DFT results

α-cristobalite SiO2(101) with 4.9 single silanols per nm², surface O atom (bonded to Si, and to Al of the adsorbate; 0.3 Å below the adsorbate-free surface's top heavy atom) beside the adsorbed product of the step O-H* + AlCl3 → O-AlCl2* + HCl, coverage 0.61 per nm²; r²SCAN on r²SCAN+rVV10 geometries (remark: the product may have lower forms); ground-state partial charge on O from Bader analysis -1.62 e; O Bader charge (core-hole state, incl. hole charge) -0.89 e